DFT results

Bi2MnRuO8 (bismuth manganese ruthenium oxide) (Cmmm) / r2SCAN+U / modulus of the manganese nuclear quadrupole coupling e²Qq/h: 5.19 MHz / highest nuclear quadrupole resonance frequency of manganese: 1.45 MHz / principal component of the electric field gradient at the ruthenium site: -4.86 ×10²¹ V/m² / (V_xx − V_yy)/V_zz at the Ru site: 0.53 / modulus of the ruthenium nuclear quadrupole coupling e²Qq/h: 54.0 MHz / highest nuclear quadrupole resonance frequency of ruthenium: 15.4 MHz
intermetallic CaZrRh2 (P4/mmm) / r²SCAN / modulus of the zirconium nuclear quadrupole coupling e²Qq/h: 5.56 MHz / highest nuclear quadrupole resonance frequency of zirconium: 1.67 MHz / principal component of the electric field gradient at the rhodium site: -0.88 ×10²¹ V/m² / (V_xx − V_yy)/V_zz at the Rh site: 0.00
Na3LiMo2O8·6H2O (R3c) / r²SCAN / modulus of the lithium nuclear quadrupole coupling e²Qq/h: 0.016 MHz / highest nuclear quadrupole resonance frequency of lithium: 0.008 MHz
Ba3BiN (barium bismuth nitride) (P63/mmc) / r2SCAN+rVV10 / modulus of the bismuth nuclear quadrupole coupling e²Qq/h: 83.9 MHz / highest nuclear quadrupole resonance frequency of bismuth: 14.0 MHz / principal component of the electric field gradient at the nitrogen site: -0.75 ×10²¹ V/m² / (V_xx − V_yy)/V_zz at the N site: 0.00 / modulus of the nitrogen nuclear quadrupole coupling e²Qq/h: 0.370 MHz / highest nuclear quadrupole resonance frequency of nitrogen: 0.278 MHz
intermetallic Mg3Cu2Ga (Fd-3m) / r²SCAN / modulus of the copper nuclear quadrupole coupling e²Qq/h: 3.54 MHz / highest nuclear quadrupole resonance frequency of copper: 1.77 MHz / principal component of the electric field gradient at the gallium site: -7.74 ×10²¹ V/m² / (V_xx − V_yy)/V_zz at the Ga site: 0.00 / modulus of the gallium nuclear quadrupole coupling e²Qq/h: 32.0 MHz / highest nuclear quadrupole resonance frequency of gallium: 16.0 MHz
ScPtGe (scandium platinum germanide) (P-62m) / r²SCAN / modulus of the germanium nuclear quadrupole coupling e²Qq/h: 20.7 MHz / highest nuclear quadrupole resonance frequency of germanium: 3.26 MHz
intermetallic VPdPt2 (I4/mmm) / r²SCAN / modulus of the palladium nuclear quadrupole coupling e²Qq/h: 124 MHz / highest nuclear quadrupole resonance frequency of palladium: 37.3 MHz
intermetallic Ca3Mg2In (Cmmm) / r²SCAN / modulus of the indium nuclear quadrupole coupling e²Qq/h: 75.5 MHz / highest nuclear quadrupole resonance frequency of indium: 12.6 MHz
intermetallic MgAu2Zn2 (I4/mmm) / r²SCAN / modulus of the zinc nuclear quadrupole coupling e²Qq/h: 2.44 MHz / highest nuclear quadrupole resonance frequency of zinc: 0.732 MHz
MgRuTaO6 (magnesium ruthenium tantalum oxide) (P42nm) / r²SCAN / modulus of the ruthenium nuclear quadrupole coupling e²Qq/h: 7.81 MHz / highest nuclear quadrupole resonance frequency of ruthenium: 2.30 MHz / principal component of the electric field gradient at the tantalum site: -8.06 ×10²¹ V/m² / (V_xx − V_yy)/V_zz at the Ta site: 0.57 / modulus of the tantalum nuclear quadrupole coupling e²Qq/h: 618 MHz / highest nuclear quadrupole resonance frequency of tantalum: 128 MHz
manganese pyroarsenate (C2/m) / r2SCAN+U / modulus of the arsenic nuclear quadrupole coupling e²Qq/h: 118 MHz / highest nuclear quadrupole resonance frequency of arsenic: 59.0 MHz
Ni2Al2Se5 (P-3m1) / r2SCAN+rVV10 / modulus of the aluminum nuclear quadrupole coupling e²Qq/h: 8.24 MHz / highest nuclear quadrupole resonance frequency of aluminum: 2.47 MHz
KSeO2Cl (P21/m) / r²SCAN / modulus of the oxygen nuclear quadrupole coupling e²Qq/h: 7.21 MHz / highest nuclear quadrupole resonance frequency of oxygen: 1.97 MHz
Ca2NiN2 (I4/mmm) / r²SCAN / modulus of the nickel nuclear quadrupole coupling e²Qq/h: 10.0 MHz / highest nuclear quadrupole resonance frequency of nickel: 5.01 MHz / principal component of the electric field gradient at the nitrogen site: -2.28 ×10²¹ V/m² / (V_xx − V_yy)/V_zz at the N site: 0.04 / modulus of the nitrogen nuclear quadrupole coupling e²Qq/h: 1.13 MHz / highest nuclear quadrupole resonance frequency of nitrogen: 0.857 MHz
PdAu2Sb6 (palladium gold antimonide) (P-31m) / r2SCAN+rVV10 / modulus of the antimony nuclear quadrupole coupling e²Qq/h: 60.5 MHz / highest nuclear quadrupole resonance frequency of antimony: 16.1 MHz
PdCu5Ge2 (palladium copper germanide) (Pbam) / r²SCAN / modulus of the germanium nuclear quadrupole coupling e²Qq/h: 11.0 MHz / highest nuclear quadrupole resonance frequency of germanium: 1.72 MHz